Relaxed structures from a DFT study of these cases:
- Al on Si's site with added H near the interface of nitrided SiO2 on 4H-SiC(11-20)
- Al on Si's site near the interface of nitrided SiO2 on 4H-SiC(11-20)

They can include metastable forms and reference structures, such as a clean host or a free molecule. Learned potentials proposed many of the starting structures, and made any amorphous part.

A periodic cell (AlC68H5N12O60Si106), relaxed in r2SCAN:
252
Lattice="10.6618 0 0 0 10.0772 0 0.2082 1.0451 27.3764" pbc="T T T"
Si 2.637 0.175 0.596
C 2.726 2.135 0.56
Si 0.951 2.886 0.634
Si 8.018 0.405 0.724
Si 9.953 5.39 0.678
Si 6.198 7.821 0.706
C 6.304 9.694 0.697
Si 6.269 2.858 0.777
N 0.878 4.648 0.85
Si 4.59 5.291 0.774
Si 0.938 7.846 0.77
N 1.007 9.61 0.848
N 7.855 2.156 0.905
N 6.214 4.611 0.892
N 4.624 7.043 0.905
N 10.012 7.141 0.895
C 0.044 2.133 2.13
C 8.937 4.673 2.121
C 7.207 7.177 2.145
C 3.621 9.664 2.126
Si 0.078 0.244 2.168
Si 5.378 0.269 2.196
C 5.35 2.152 2.24
Si 3.585 2.75 2.199
Si 8.914 2.782 2.172
C 3.585 4.647 2.217
Si 1.822 5.278 2.2
Si 7.167 5.29 2.192
C 1.877 7.159 2.219
Si 3.647 7.758 2.207
Si 8.982 7.804 2.176
C 8.965 9.706 2.154
Si 2.722 0.224 3.709
Si 8.072 0.254 3.731
C 2.697 2.123 3.724
C 8.067 2.156 3.747
Si 0.921 2.757 3.72
C 0.938 4.65 3.746
Si 9.825 5.288 3.723
C 9.834 7.189 3.744
Si 6.302 7.804 3.725
C 0.942 9.692 3.738
C 6.289 9.697 3.723
Si 6.274 2.772 3.758
C 6.288 4.666 3.753
Si 4.497 5.28 3.759
C 4.52 7.181 3.765
Si 0.961 7.799 3.753
Si 0.064 0.245 5.281
Si 5.398 0.246 5.268
C 0.053 2.139 5.273
C 5.384 2.14 5.283
Si 3.603 2.756 5.272
Si 8.941 2.767 5.286
C 3.607 4.647 5.289
C 8.942 4.657 5.27
Si 1.83 5.278 5.283
Si 7.167 5.289 5.284
C 1.846 7.176 5.287
C 7.18 7.183 5.263
Si 3.624 7.802 5.291
Si 8.955 7.806 5.28
C 3.618 9.691 5.263
C 8.949 9.695 5.274
C 2.72 2.139 6.819
C 8.051 2.143 6.825
Si 0.943 2.762 6.815
Si 6.273 2.767 6.819
C 0.945 4.651 6.823
C 6.278 4.655 6.82
Si 4.501 5.282 6.825
Si 9.834 5.286 6.814
C 4.512 7.179 6.83
C 9.844 7.18 6.815
Si 0.958 7.802 6.821
Si 6.288 7.806 6.799
C 0.952 9.691 6.825
C 6.281 9.694 6.806
Si 2.727 10.322 6.813
Si 8.059 10.326 6.815
C 5.383 2.141 8.349
C 7.179 7.184 8.32
Si 8.958 7.803 8.348
Si 5.394 10.326 8.345
C 10.716 2.139 8.357
Si 3.609 2.764 8.362
Si 8.938 2.765 8.366
C 3.611 4.654 8.363
C 8.942 4.654 8.355
Si 1.835 5.282 8.359
Si 7.167 5.291 8.352
C 1.854 7.178 8.354
Si 3.625 7.805 8.368
C 3.616 9.693 8.359
C 8.95 9.693 8.356
Si 0.063 10.322 8.369
C 2.714 2.138 9.909
C 8.044 2.143 9.907
Si 0.934 2.757 9.901
Si 6.266 2.773 9.882
C 0.942 4.648 9.896
C 6.273 4.654 9.886
Si 4.504 5.284 9.9
Si 9.828 5.281 9.897
C 4.524 7.184 9.922
C 9.872 7.177 9.875
Si 0.978 7.8 9.889
Si 6.309 7.804 9.864
C 0.955 9.688 9.921
C 6.282 9.697 9.875
Si 2.728 10.321 9.906
Si 8.059 10.325 9.897
C 7.235 7.146 11.311
C 10.705 2.13 11.435
C 5.377 2.175 11.412
C 8.926 4.64 11.441
C 3.61 4.658 11.434
Si 1.83 5.27 11.43
Si 7.155 5.291 11.419
C 1.875 7.181 11.435
Si 8.976 7.797 11.398
C 8.938 9.696 11.44
Si 5.411 10.357 11.409
Si 3.591 2.767 11.451
Si 8.922 2.754 11.46
Si 3.648 7.831 11.452
C 3.622 9.709 11.462
Si 10.714 10.312 11.47
C 9.874 7.172 12.943
Al 6.481 7.879 12.911
C 6.288 9.805 12.941
C 2.66 2.146 13.034
C 8.029 2.153 13.043
Si 0.885 2.721 13.005
Si 6.247 2.782 12.982
C 0.921 4.626 12.972
C 6.257 4.682 13.015
Si 4.444 5.235 13.012
Si 9.834 5.286 12.956
Si 0.961 7.791 12.966
Si 2.693 10.344 12.999
Si 8.07 10.327 13.014
C 4.431 7.12 13.124
C 0.943 9.678 13.071
H 5.222 7.204 13.897
N 10.579 2.005 14.323
N 5.209 2.159 14.265
N 3.456 4.606 14.328
N 1.895 7.104 14.289
N 7.373 7.114 14.348
Si 1.845 5.349 14.423
N 9.01 9.582 14.352
Si 5.339 10.47 14.364
Si 8.999 2.773 14.541
Si 3.622 2.859 14.482
Si 7.258 5.383 14.476
Si 8.954 7.807 14.462
C 3.619 9.701 14.491
C 9.007 4.665 14.553
Si 3.415 7.852 14.562
Si 10.594 10.331 14.563
H 3.122 10.109 15.384
O 6.316 10.103 15.588
H 8.419 2.269 15.805
O 6.445 4.893 15.794
O 0.917 5.094 15.751
O 9.723 7.113 15.751
Si 9.986 5.492 15.927
O 4.07 7.327 15.949
O 3.126 2.495 16.009
O 0.447 9.898 16.079
O 4.14 4.664 17.122
Si 5.725 5.027 17.214
Si 6.374 10 17.168
Si 3.321 3.304 17.42
O 9.526 5.055 17.418
Si 4.608 7.582 17.456
O 5.116 9.103 17.636
O 7.755 9.319 17.59
O 5.822 6.552 17.73
Si 0.525 9.958 17.714
O 6.397 1.396 17.782
O 0.39 1.427 18.137
O 1.889 3.569 18.091
O 6.393 3.989 18.25
O 1.947 9.403 18.258
O 4.209 2.492 18.517
O 3.43 7.314 18.525
O 10.067 9.133 18.562
Si 5.818 2.554 18.718
Si 0.936 2.65 19.022
Si 9.864 5.014 18.997
Si 8.514 9.268 19.008
O 0.423 6.038 19.325
Si 2.729 8.506 19.363
O 10.312 3.527 19.45
O 7.878 8.008 19.795
O 8.607 5.477 19.918
O 8.257 10.576 19.942
O 3.914 9.338 20.074
O 6.301 2.323 20.227
O 1.811 2.145 20.281
O 1.763 7.917 20.521
Si 0.646 6.783 20.751
Si 8.419 6.853 20.775
Si 7.202 1.197 20.963
O 9.885 7.393 21.241
Si 4.552 9.783 21.486
O 6.139 10.141 21.457
Si 2.347 1.832 21.757
O 3.748 1.047 21.868
O 1.032 5.705 21.903
O 7.449 6.62 22.036
O 8.053 1.954 22.12
O 1.174 0.966 22.475
O 4.298 8.578 22.535
O 2.632 3.172 22.626
O 9.681 4.107 22.641
O 7 4.211 22.942
Si 8.324 3.27 23.036
Si 0.176 5.148 23.166
Si 6.832 5.788 23.297
O 5.296 6.3 23.561
Si 4.938 7.879 23.84
O 10.169 6.36 23.97
O 6.393 8.53 24.048
Si 1.023 10.838 24.071
Si 2.31 3.391 24.197
O 1.196 4.542 24.255
O 10.135 10.712 24.438
O 1.914 9.584 24.523
O 8.588 2.784 24.566
O 7.683 5.98 24.673
O 1.647 2.055 24.822
O 8.884 8.257 25.045
O 7.559 10.524 25.011
O 3.601 3.747 25.086
Si 9.092 6.657 25.115
O 4.013 8.223 25.136
Si 8.896 1.33 25.191
Si 7.429 8.934 25.191
Si 2.856 9.173 25.77
Si 4.046 3.997 26.616
O 9.536 6.124 26.578
O 6.9 8.4 26.616
O 3.398 10.494 26.612
O 9.172 1.317 26.777
O 5.599 3.479 26.824
H 0.414 3.619 26.777
O 4.114 5.625 26.841
O 1.893 8.369 26.795
H 5.975 11.087 27.182

A periodic cell (AlC68H5N12O60Si106), relaxed in r2SCAN:
252
Lattice="10.6618 0 0 0 10.0772 0 0.2082 1.0451 27.3764" pbc="T T T"
Si 2.634 0.174 0.602
C 2.724 2.135 0.561
Si 0.948 2.887 0.638
Si 8.014 0.406 0.731
Si 9.951 5.392 0.683
Si 6.198 7.821 0.712
C 6.301 9.694 0.701
Si 6.268 2.859 0.785
Si 4.587 5.291 0.778
Si 0.933 7.846 0.777
N 7.853 2.157 0.908
N 0.876 4.649 0.853
N 6.211 4.612 0.896
N 4.622 7.044 0.903
N 10.007 7.142 0.899
N 1.004 9.61 0.851
C 0.04 2.134 2.133
C 8.933 4.674 2.123
C 3.617 9.665 2.129
Si 0.074 0.245 2.174
Si 5.374 0.27 2.202
C 5.346 2.153 2.245
Si 3.582 2.751 2.204
Si 8.911 2.784 2.178
C 3.581 4.648 2.219
Si 1.818 5.279 2.207
Si 7.163 5.291 2.199
C 1.873 7.16 2.223
C 7.203 7.178 2.152
Si 3.644 7.759 2.209
Si 8.977 7.805 2.183
C 8.961 9.707 2.159
Si 2.717 0.226 3.714
Si 8.067 0.256 3.738
C 2.692 2.125 3.728
Si 0.916 2.76 3.726
Si 9.819 5.291 3.729
Si 6.296 7.806 3.734
C 0.936 9.694 3.742
C 6.284 9.699 3.729
C 8.062 2.159 3.752
Si 6.269 2.775 3.766
C 0.933 4.652 3.75
C 6.283 4.668 3.759
Si 4.492 5.282 3.764
C 4.514 7.183 3.766
C 9.828 7.192 3.751
Si 0.955 7.801 3.759
Si 0.058 0.248 5.287
Si 5.391 0.248 5.276
C 0.048 2.142 5.278
C 5.379 2.143 5.29
Si 3.597 2.759 5.278
Si 8.936 2.77 5.293
C 3.601 4.649 5.291
C 8.936 4.66 5.275
Si 1.823 5.281 5.29
Si 7.161 5.292 5.293
C 1.838 7.179 5.292
C 7.173 7.186 5.273
Si 3.617 7.805 5.293
Si 8.947 7.808 5.289
C 3.611 9.694 5.266
C 8.942 9.697 5.281
C 2.713 2.142 6.822
C 8.045 2.147 6.832
Si 0.937 2.766 6.822
Si 6.267 2.77 6.827
C 0.938 4.655 6.828
C 6.271 4.659 6.828
Si 4.494 5.286 6.829
Si 9.826 5.29 6.822
C 4.501 7.183 6.827
C 9.833 7.184 6.824
Si 0.948 7.806 6.829
Si 6.278 7.809 6.811
C 0.944 9.695 6.831
C 6.274 9.697 6.814
Si 2.72 10.325 6.819
Si 8.051 10.329 6.824
C 7.164 7.188 8.337
C 5.378 2.145 8.357
C 10.71 2.143 8.363
Si 3.603 2.768 8.367
Si 8.932 2.769 8.374
C 3.604 4.657 8.364
C 8.935 4.658 8.362
Si 1.828 5.288 8.365
Si 7.159 5.296 8.363
C 1.84 7.183 8.361
Si 3.615 7.808 8.366
Si 8.941 7.807 8.361
C 3.607 9.698 8.362
C 8.94 9.697 8.364
Si 5.387 10.328 8.356
Si 10.715 10.326 8.376
C 2.708 2.145 9.914
C 8.04 2.147 9.917
Si 0.93 2.764 9.907
Si 6.261 2.778 9.893
C 0.935 4.652 9.901
C 6.269 4.66 9.898
Si 4.496 5.292 9.899
Si 9.821 5.289 9.903
C 4.505 7.188 9.904
C 9.847 7.184 9.888
Si 0.949 7.805 9.897
Si 6.296 7.804 9.894
C 0.944 9.695 9.927
C 6.274 9.699 9.887
Si 2.719 10.327 9.911
Si 8.051 10.328 9.908
C 10.706 2.138 11.448
C 5.372 2.177 11.421
C 8.928 4.647 11.45
C 3.607 4.664 11.434
Si 1.825 5.281 11.432
Si 7.158 5.308 11.431
C 1.824 7.188 11.434
C 7.223 7.161 11.358
Si 3.613 7.807 11.441
Si 8.956 7.804 11.422
Si 5.4 10.35 11.422
Si 3.589 2.78 11.452
Si 8.922 2.76 11.467
C 3.604 9.711 11.459
C 8.936 9.702 11.451
Si 10.709 10.317 11.478
C 2.664 2.162 13.049
C 8.027 2.155 13.047
Si 0.887 2.733 13.017
Si 6.249 2.793 12.981
C 0.926 4.643 12.988
C 6.262 4.685 13.028
Si 4.465 5.305 12.987
Si 9.833 5.294 12.963
C 4.472 7.158 12.984
C 9.857 7.181 12.987
Si 0.967 7.8 12.998
Al 6.322 7.821 12.971
C 6.284 9.801 12.954
Si 8.054 10.322 13.016
Si 2.695 10.356 13
C 0.943 9.687 13.089
N 10.576 2.012 14.336
N 5.22 2.184 14.279
N 3.487 4.649 14.331
N 1.993 7.131 14.32
Si 1.873 5.374 14.426
N 7.292 7.127 14.444
Si 3.559 7.86 14.361
N 8.994 9.59 14.37
Si 5.352 10.5 14.357
Si 8.994 2.775 14.54
Si 3.639 2.898 14.477
Si 7.248 5.374 14.491
Si 8.906 7.818 14.49
C 3.646 9.705 14.491
C 9.002 4.671 14.558
Si 10.584 10.336 14.566
H 5.507 7.261 15.414
H 3.116 10.05 15.389
O 6.324 10.13 15.595
H 8.414 2.28 15.81
O 6.457 4.899 15.844
O 0.921 5.14 15.751
O 9.691 7.123 15.776
O 4.574 7.361 15.792
Si 9.981 5.504 15.921
O 3.14 2.547 16.013
O 0.447 9.901 16.086
O 4.168 4.701 17.178
Si 6.466 10.062 17.161
Si 5.763 5.011 17.272
Si 3.335 3.33 17.43
O 9.507 5.038 17.403
Si 4.762 7.623 17.496
O 7.848 9.379 17.572
O 5.24 9.129 17.681
Si 0.541 10 17.71
O 6.455 1.442 17.793
O 5.892 6.539 17.823
O 0.382 1.472 18.105
O 1.909 3.597 18.115
O 6.416 3.995 18.326
O 3.388 7.38 18.269
O 1.98 9.502 18.277
O 4.226 2.492 18.511
O 10.123 9.158 18.6
Si 5.827 2.553 18.755
Si 0.932 2.672 19.017
Si 9.847 5.013 18.977
Si 8.563 9.291 19.016
O 0.414 6.033 19.282
Si 2.75 8.5 19.285
O 10.302 3.536 19.45
O 7.9 8.023 19.769
O 8.603 5.49 19.909
O 4.008 9.177 20.036
O 8.275 10.584 19.958
O 1.785 2.148 20.28
O 6.279 2.289 20.263
O 1.812 7.857 20.43
Si 0.657 6.768 20.706
Si 8.435 6.87 20.763
Si 7.207 1.174 20.987
O 9.911 7.408 21.206
Si 4.572 9.716 21.454
O 6.155 10.096 21.457
O 3.731 0.976 21.741
Si 2.352 1.8 21.736
O 1.032 5.695 21.864
O 7.469 6.64 22.028
O 8.051 1.941 22.138
O 1.185 0.947 22.475
O 4.297 8.558 22.544
O 2.699 3.113 22.623
O 9.694 4.095 22.632
O 7.019 4.22 22.919
Si 8.334 3.269 23.038
Si 0.191 5.14 23.143
Si 6.852 5.795 23.287
O 5.314 6.295 23.557
Si 4.944 7.869 23.854
O 10.191 6.349 23.959
O 6.395 8.527 24.059
Si 1.03 10.833 24.076
Si 2.342 3.373 24.183
O 1.236 4.533 24.202
O 10.141 10.72 24.439
O 1.919 9.578 24.527
O 8.59 2.789 24.57
O 7.706 5.974 24.659
O 1.657 2.054 24.816
O 8.894 8.253 25.03
O 7.569 10.52 25.004
O 3.617 3.74 25.085
Si 9.113 6.654 25.107
O 4.012 8.213 25.143
Si 8.9 1.333 25.197
Si 7.44 8.932 25.196
Si 2.856 9.168 25.781
Si 4.048 3.995 26.621
O 9.551 6.127 26.572
O 6.92 8.402 26.623
O 3.396 10.491 26.616
O 9.169 1.318 26.781
O 5.601 3.478 26.829
H 0.415 3.623 26.777
O 4.114 5.624 26.842
O 1.887 8.367 26.799
H 5.971 11.088 27.188

A periodic cell (AlC68H5N12O60Si106, charge +1, net moment 1 μB), relaxed in r2SCAN:
252
Lattice="10.6618 0 0 0 10.0772 0 0.2082 1.0451 27.3764" pbc="T T T"
Si 2.636 0.171 0.586
C 2.725 2.132 0.556
Si 0.951 2.882 0.625
Si 8.018 0.402 0.717
Si 9.951 5.388 0.671
Si 6.198 7.818 0.7
C 6.304 9.691 0.695
Si 6.27 2.856 0.771
N 0.876 4.644 0.849
Si 4.589 5.289 0.767
Si 0.935 7.843 0.763
N 1.007 9.606 0.848
N 7.854 2.153 0.906
N 6.212 4.608 0.893
N 4.625 7.04 0.904
N 10.011 7.138 0.896
C 0.043 2.131 2.129
C 8.936 4.67 2.12
C 7.205 7.175 2.147
C 3.619 9.662 2.124
Si 0.076 0.242 2.161
Si 5.377 0.266 2.189
C 5.349 2.149 2.24
Si 3.583 2.747 2.191
Si 8.913 2.78 2.167
C 3.584 4.644 2.214
Si 1.82 5.276 2.193
Si 7.166 5.288 2.188
C 1.875 7.156 2.217
Si 3.646 7.756 2.198
Si 8.98 7.802 2.171
C 8.963 9.703 2.153
Si 2.722 0.221 3.701
Si 8.072 0.252 3.725
C 2.696 2.121 3.723
C 8.066 2.154 3.747
Si 0.918 2.755 3.713
C 0.936 4.647 3.744
Si 9.821 5.286 3.716
C 9.832 7.186 3.745
Si 0.959 7.797 3.746
Si 6.301 7.802 3.721
C 0.941 9.689 3.737
C 6.288 9.694 3.723
Si 6.271 2.77 3.754
C 6.287 4.664 3.754
Si 4.494 5.277 3.752
C 4.519 7.178 3.762
Si 0.065 0.243 5.276
Si 5.399 0.243 5.265
C 0.053 2.136 5.273
C 5.384 2.138 5.285
Si 3.599 2.754 5.267
Si 8.937 2.765 5.283
C 3.607 4.643 5.287
C 8.943 4.654 5.271
Si 1.825 5.276 5.277
Si 7.163 5.287 5.282
C 1.844 7.173 5.285
C 7.178 7.18 5.269
Si 3.624 7.8 5.284
Si 8.954 7.805 5.278
C 3.616 9.688 5.261
C 8.947 9.692 5.275
C 2.721 2.135 6.818
C 8.053 2.141 6.828
Si 0.939 2.76 6.813
Si 6.269 2.764 6.819
C 0.946 4.648 6.822
C 6.28 4.652 6.824
Si 4.495 5.28 6.821
Si 9.829 5.285 6.812
C 4.508 7.175 6.826
C 9.84 7.177 6.818
Si 0.958 7.801 6.819
Si 6.287 7.804 6.807
C 0.951 9.688 6.825
C 6.281 9.691 6.809
Si 2.73 10.319 6.811
Si 8.061 10.324 6.815
C 7.174 7.18 8.338
C 5.387 2.138 8.354
C 10.719 2.136 8.358
Si 3.605 2.761 8.363
Si 8.936 2.762 8.368
C 3.614 4.65 8.361
C 8.945 4.65 8.358
Si 1.832 5.281 8.358
Si 7.163 5.289 8.358
C 1.848 7.174 8.352
Si 3.628 7.803 8.368
Si 8.954 7.803 8.355
C 3.616 9.69 8.358
C 8.949 9.69 8.359
Si 0.066 10.321 8.371
Si 5.398 10.321 8.352
C 2.72 2.137 9.911
C 8.051 2.139 9.914
Si 0.937 2.755 9.903
Si 6.267 2.77 9.891
C 0.948 4.644 9.896
C 6.281 4.652 9.896
Si 4.501 5.285 9.901
Si 9.829 5.28 9.899
C 4.516 7.179 9.909
C 9.854 7.174 9.883
Si 0.964 7.801 9.891
Si 6.306 7.798 9.9
C 0.954 9.688 9.921
C 6.286 9.691 9.885
Si 2.735 10.319 9.912
Si 8.063 10.322 9.906
C 10.718 2.13 11.442
C 5.386 2.17 11.42
C 8.941 4.637 11.445
C 3.624 4.657 11.434
Si 1.837 5.273 11.431
Si 7.167 5.293 11.43
C 1.839 7.177 11.415
C 7.232 7.15 11.378
Si 8.967 7.802 11.419
C 8.95 9.694 11.446
Si 5.411 10.345 11.426
Si 8.933 2.748 11.466
Si 3.597 2.772 11.456
Si 3.629 7.798 11.464
C 3.619 9.701 11.455
Si 10.728 10.311 11.48
C 8.045 2.145 13.047
C 2.68 2.151 13.039
Si 0.908 2.726 13.011
Si 6.259 2.772 12.986
C 0.941 4.631 12.98
C 6.28 4.675 13.023
Si 4.469 5.305 13.003
Si 9.854 5.274 12.959
C 4.465 7.152 13.017
C 9.876 7.164 12.961
Si 0.998 7.79 12.982
Al 6.288 7.833 12.965
C 6.3 9.796 12.954
Si 2.716 10.343 13.005
Si 8.071 10.315 13.017
C 0.958 9.679 13.077
N 10.602 2.01 14.329
N 5.236 2.17 14.28
N 3.493 4.63 14.319
N 1.976 7.116 14.276
Si 1.888 5.372 14.422
N 9.034 9.586 14.36
Si 5.354 10.478 14.373
Si 9.02 2.758 14.544
Si 3.648 2.883 14.482
Si 7.265 5.286 14.494
N 7.362 7.139 14.463
Si 3.567 7.829 14.477
Si 9.043 7.839 14.468
C 3.652 9.7 14.483
C 9.024 4.662 14.56
Si 10.629 10.341 14.575
H 6.91 7.45 15.329
H 3.141 10.06 15.387
O 6.337 10.072 15.589
O 0.939 5.117 15.743
H 8.436 2.262 15.809
O 6.458 4.918 15.833
O 9.735 7.117 15.768
Si 10.014 5.49 15.942
O 4.207 7.333 15.893
O 3.139 2.523 16.003
O 0.463 9.896 16.084
O 4.139 4.684 17.137
Si 6.373 10.023 17.179
Si 5.718 5.046 17.256
Si 3.32 3.317 17.426
O 9.532 5.051 17.417
Si 4.613 7.605 17.436
O 5.109 9.13 17.637
O 7.744 9.317 17.595
O 5.836 6.58 17.742
Si 0.53 9.968 17.725
O 6.403 1.431 17.755
O 0.375 1.44 18.123
O 1.884 3.571 18.088
O 6.389 4.007 18.28
O 1.95 9.436 18.284
O 4.21 2.5 18.515
O 3.399 7.325 18.455
O 10.064 9.132 18.551
Si 5.817 2.561 18.728
Si 0.931 2.651 19.021
Si 9.863 5.012 19.005
Si 8.516 9.266 19.013
O 0.424 6.034 19.32
Si 2.735 8.498 19.354
O 10.306 3.524 19.451
O 7.882 8.005 19.795
O 8.603 5.479 19.914
O 8.257 10.576 19.937
O 3.948 9.283 20.069
O 6.296 2.306 20.229
O 1.805 2.138 20.273
O 1.775 7.899 20.51
Si 0.652 6.774 20.75
Si 8.423 6.852 20.78
Si 7.203 1.185 20.971
O 9.891 7.389 21.238
Si 4.56 9.761 21.483
O 6.146 10.125 21.462
Si 2.349 1.817 21.747
O 3.746 1.026 21.83
O 1.035 5.693 21.898
O 7.453 6.616 22.039
O 8.055 1.945 22.122
O 1.177 0.953 22.47
O 4.296 8.572 22.546
O 2.645 3.153 22.619
O 9.683 4.098 22.637
O 7.003 4.204 22.939
Si 8.327 3.264 23.035
Si 0.18 5.136 23.162
Si 6.834 5.78 23.297
O 5.299 6.291 23.564
Si 4.941 7.869 23.845
O 10.177 6.347 23.97
O 6.395 8.521 24.053
Si 1.027 10.827 24.066
Si 2.317 3.377 24.187
O 1.202 4.527 24.247
O 10.14 10.704 24.439
O 1.916 9.571 24.52
O 8.591 2.779 24.567
O 7.686 5.97 24.673
O 1.657 2.042 24.818
O 8.89 8.248 25.044
O 7.564 10.516 25.018
O 3.605 3.737 25.08
Si 9.095 6.647 25.109
O 4.018 8.211 25.145
Si 8.901 1.324 25.188
Si 7.436 8.925 25.19
Si 2.858 9.163 25.765
Si 4.047 3.992 26.606
O 9.535 6.117 26.578
O 6.912 8.392 26.619
O 3.398 10.485 26.612
O 9.178 1.315 26.778
O 5.599 3.474 26.825
H 0.41 3.614 26.773
O 4.113 5.62 26.839
O 1.894 8.363 26.796
H 5.975 11.082 27.178
